Simulation summary

amorphous SiO2 with 4.1 OH per nm², band of the C-C stretch of CH3 bonded to C (mixed with the rock of CH3 bonded to C; the higher in wavenumber of 2 such; 2 modes per cell) at the reacting site after the step O-H* + SiMe3(NEt2) → O-SiMe2(NEt2)* + CH4, 1.5 nm² cell by rev-vdW-DF2 (remark: such values missed their lab check in r2SCAN+rVV10; one small patch, and a learned potential made the glass; the product may have lower forms) -> intensity-weighted ⟨ν̃_harm⟩ 1013 cm⁻¹